At the HSE06 on r²SCAN+rVV10 geometries level, tetragonal (P42/nmc) HfO2 with Nd on 6.25% of the cation sites and compensating vacancies on 1.56% of the O sites (clamped to the polar phase's (111) plane at 0% biaxial strain, in its own lowest orientation, one quasi-random Hf30Nd2O63 cell) (remark: not checked against measurements; the tetragonal cell is distorted, and is tetragonal only on average; 4f levels left out) shows a theoretical band gap (counting any defect levels) of 5.9 eV.

According to ωB97M-V//r²SCAN+rVV10, the reaction O-H* + HfCp2Me2 → O-Hf(C5H5)2Me* + CH4 (HfCp2Me2 = bis(cyclopentadienyl)dimethylhafnium) at a full inhibitor layer of aniline (bound by aniline + OH* → C6H6N* + H2O; 4.2 per nm²) on amorphous HfO2 with 6.7 OH per nm² (1.19 nm² cell) (remark: not checked against measurements; from a constrained structure, not a true saddle; one patch of a glass that a learned potential made) has a transition-state energy (relative to the separated reactants) of 5.15 eV, an activation barrier (from the adsorbed state) of 5.96 eV and a shift of the transition-state energy by the inhibitor (inhibited less uninhibited surface, each at its best site) of 5.49 eV.

At the RPBE + transition-state theory with r²SCAN vibrations level, a single Al vacancy at the Al-terminated OsAl(111) surface (CsCl type) (ideal cut, lowest-energy termination) (remark: the same calculation in r2SCAN missed its lab check on pure metals' adatoms; its lowest form is Os vacancy plus Os on Al's site; this ideal face wouldn't be stable in equilibrium; uses lower magnetic states in which it wasn't relaxed) shows a log10 of the defect's own diffusion coefficient in cm²/s at 300 °C of -17.8.

According to rev-vdW-DF2 on r²SCAN+rVV10 geometries, the reaction Si-N + HF → Si-F + H-N of one molecule with one Si-N bond in hydrogenated amorphous silicon carbonitride (SiCN:H) with 39% H (modelled as Si36N22C28H54) (at one 1.79 Å bond picked for a low product, with the attacked Si bonded to 4 N, and the leaving N to 3 Si at angles of 112° and 127° to the bond) (remark: the same calculation in r2SCAN+rVV10 missed its lab check on reaction energies; the glass is a bond-switching model; the molecule splits at another bond first) has a reaction energy (from the free gas and the empty glass, negative if favourable) of -1.91 eV.

At the PBE0-D3(BJ)//ωB97X-D3(BJ) level, the gas-phase dissociative electron attachment e⁻ + RhH(chd) → Rh(chd) + H⁻ (chd: 1,3-cyclohexadiene) (remark: not checked against measurements) shows a thermochemical threshold energy at 0 K of 2.32 eV.

According to r²SCAN+rVV10//rev-vdW-DF2, the reaction SiHBr* → SiBr* + H* on Si-terminated TaSi2(10-12) (remark: not checked against measurements; the surface itself rearranges) has a reaction energy (each species adsorbed separately) of -0.30 eV.

According to r²SCAN on HSE06 geometries, a defect pair of a Zr-on-Si substitution and an O vacancy in α-quartz SiO2 (P3221, trigonal) (charge -1, spin 1/2, about C1 symmetry, nucleus: O with 2 Si at 1.61 to 1.62 Å, 3.55 Å from the atom with the most spin) (remark: in a test radical the isotropic part was over 25% off the all-electron value) has an isotropic ¹⁷O hyperfine coupling a of -13.8 MHz and an axial ¹⁷O hyperfine coupling b (A∥ = a + 2b) of -0.96 MHz.

According to r²SCAN on PBEsol geometries, a-Co20Al80 (melt-quenched) (remark: a learned potential made the glass) has a rough share of the projected density of states at the Fermi level (on Co) of 72 % and a rough share of the projected density of states at the Fermi level (on Al) of 28 %.

At the transition-state theory on r²SCAN+rVV10 level, a single Al adatom at a B-type step on Al(111) (remark: this method missed its lab check on barriers) shows a rate per path of hopping along the step's foot (25 °C) of 78000 s⁻¹, a rate per path of hopping along the step's foot (100 °C) of 2.8e+06 s⁻¹, a rate per path of hopping along the step's foot (250 °C) of 1.6e+08 s⁻¹ and a rate per path of hopping along the step's foot (400 °C) of 1.5e+09 s⁻¹.

At the RPBE ΔSCF on r²SCAN+rVV10 geometries level, a C atom (in C8H10O2Ru; bonded to 2 H, C and Ru; one of 2 alike) of the adsorbed product of the step Ru(dmbd)(CO)3 → Ru(dmbd)(CO)2* + CO* (dmbd = 2,3-dimethylbutadiene) on Ru(0001)-(2×2) with 0.25 ML of O in hcp sites (coverage 0.99 per nm²) (remark: not checked against measurements; the product may have lower forms) shows a core-level C 1s binding-energy shift (relative to C bonded to 2 H, C and Ru in gaseous Ru(dmbd)(CO)3, after adding the adsorbate-free surface's work function) of -1.21 eV.

According to ωB97X-D3(BJ), the gas-phase silylation Ru(acac)2(CO)2 + SiH4 → Ru(SiH3)(acac)(CO)2 + Hacac (Hacac: acetylacetone (enol), acac: acetylacetonate) has an activation entropy at 298 K and 1 bar (from separated reactants, singlet path) of -148.0 J/(mol K) and a zero-point contribution to the activation enthalpy (from separated reactants, singlet path) of 0.0 kJ/mol.

According to transition-state theory on HSE06-D3(BJ)//r²SCAN+rVV10, HfCl4 adsorbed on a full inhibitor layer of butyltrihydroxysilane (bound by Si(nBu)(OH)3 + NH2* → SiC4H11O3* + NH3; 3.4 per nm²) on NH2/NH-terminated amorphous Si3N4 (4.3 NH2/nm², 4.3 NH/nm²) (1.16 nm² cell, gas at 10 Pa) (remark: not checked against measurements; it binds more strongly between the inhibitors; one patch of a glass that a learned potential made; rates may be too high at low temperature; the slab has a lower form; with estimated vibrations) has a log10 of the equilibrium fractional coverage by the intact molecule, ignoring reactions (250 °C) of -4.6.

At the PBE0-D3(BJ)/SMD//B3LYP-D4 level, the aqueous cleavage of the Ge-H bond of GeH(SiH3)F-H (a cluster model of SiGe) by OH⁻ (3 further explicit waters, etchant at 1 mol/L, associative path) (remark: this method missed its lab check; no saddle was found, so a constrained structure stands in for it; in ωB97M-V/SMD it lies below a neighboring minimum, so is no barrier from that side) shows a Gibbs energy of the second transition state relative to the separated reactants (Ge-H breaks, 25 °C) of 83.0 kJ/mol.

According to HSE06, Fe on Mo's site beside an adatom of H in free-standing monolayer 2H-MoS2 (remark: a hybrid suits the metal reservoir poorly; not checked against measurements) has a formation energy when neutral (from bcc Fe, H2 gas and bcc Mo) of 3.85 eV.

According to HSE06 ΔSCF on r²SCAN geometries, a Ga atom (with a share of the trapped electrons; neighbours O at 1.95, 1.95, 2.04 and 2.05 Å; nearest metal Ga at 2.42 Å; 2.61 Å from the defect) at interstitial H (charge -1; as a hydroxyl; nearest metals Ga at 2.6 Å, Ga at 2.6 Å, Ga at 2.8 Å, Ga at 2.9 Å and Ga at 3.1 Å) in amorphous Ga2O3 (remark: not checked against measurements; a learned potential made the glass; metals trap two of the electrons, and in HSE06 such forms are almost never as stable as charge +1; includes a lasting rearrangement of the glass; without the cell's charged background, about 0.2 eV higher per unit of positive charge) has a core-level Ga 2p binding-energy shift (relative to its element's mean in the defect-free film) of -0.78 eV.

According to r²SCAN+rVV10, HfCl4 adsorbed on a full inhibitor layer of butylamine (bound by BuNH2 → C4H10N* + ½ H2; 6.1 per nm²), less one molecule per cell, on W (110), bare (1.48 nm² cell) has a shortest distance from the molecule's Hf to an inhibitor's H of 3.28 Å, a height of the precursor's Hf above the undisturbed layer's top heavy atom of 2.3 Å and a net Bader charge of the adsorbed molecule of -0.04 e.

At the r²SCAN-D4//PBE0-D3(BJ) level, the gas-phase reaction SiEtF3 → SiHF3 + C2H4 (remark: not checked against measurements) shows an activation enthalpy at 298 K (one step) of 339.1 kJ/mol.

According to ωB97M(2)//PBE0-D3(BJ), the gas-phase reaction SiH3N(CH3)2 → SiH3NCH3 + CH3 (remark: not checked against measurements) has a reaction enthalpy at 298 K of 362.2 kJ/mol.

According to r²SCAN, a Co-on-Al substitution in CuAl2 (I4/mcm, tetragonal) (rich limits set by the pure elements or spontaneous vacancies, ignoring other compounds) (remark: not checked against measurements) has a solution energy (Cu-rich, Co from bulk Co) of 0.52 eV and a solution energy (Al-rich, Co from bulk Co) of 0.76 eV.

According to r²SCAN+rVV10, initially clean anatase TiO2(101) after substitution of 1.7 O atoms per nm², each by 2 Br (1.16 nm² cell) has a number of broken back bonds in the cell of 0.0.

According to HSE06 on r²SCAN+rVV10 geometries, rocksalt-structured AlN with 25% of its cation sites taken by Zn and 25% by Ti (stress-free, one quasi-random Al24Zn12Ti12N48 cell) (remark: not checked against measurements) has a highest filled level relative to the wurtzite phase's (aligned at the anions) of -0.06 eV and a lowest empty level relative to the wurtzite phase's (aligned at the anions) of -0.33 eV.

According to LAK with a full core hole on r²SCAN geometries, an O atom (of a hydroxyl; neighbours Ga at 2.02 Å (which has 5 O), Zn at 2.07 Å (5 O), In at 2.23 Å (5 O); H at 0.974 Å; 0.97 Å from the defect) at interstitial H (charge +1; as a hydroxyl; nearest metals Zn at 2.6 Å, Ga at 2.7 Å, In at 2.7 Å, Zn at 2.7 Å and Zn at 2.8 Å) in amorphous phase of InGaZnO4 (270 K/ps quench) (1 eV broadening, energy scale calibrated to ZnO's measured peak) (remark: not checked against measurements; a learned potential made the glass) has a peak cross-section of the O K-edge absorption (1st of 3 peaks) of 1.19 Mb, a peak cross-section of the O K-edge absorption (2nd of 3 peaks) of 1.06 Mb and a peak cross-section of the O K-edge absorption (3rd of 3 peaks) of 0.40 Mb.

At the r²SCAN+rVV10 level, Sr-doped polar orthorhombic ZrO2 (Pca2₁) with Sr on 3.12% of cation sites and charge-compensating vacancies on 1.56% of O sites (clamped to the polar phase's (111) plane at +2% biaxial strain, in its own lowest orientation, one quasi-random Zr31SrO63 cell) shows an effective coordination number of Sr of 6.3, a mean bond length of Sr of 2.457 Å, an effective coordination number of Zr of 6.5, a mean bond length of Zr of 2.150 Å, an effective coordination number of O of 3.3 and a mean bond length of O of 2.152 Å.

According to HSE06 on r²SCAN geometries (VASP), substitutional In on the Ge site at the (111) intrinsic stacking fault in Ge (Fd-3m, cubic) (charge -1, relative to its site in the bulk) (remark: not checked against measurements) has a site energy (0.4 Å from the fault's middle, in hexagonal stacking) of -0.034 eV and a site energy (2.9 Å from the fault's middle, in hexagonal stacking) of -0.028 eV.